r2SCAN+rVV10 run on SbI2 (Fd-3m) finished: intraband plasma frequency for a-axis polarisation = 1.89 eV, ωp (E ∥ b) = 1.89 eV, plasma frequency ωp along c = 1.89 eV, free-carrier plasma frequency along the direction where it is highest = 1.89 eV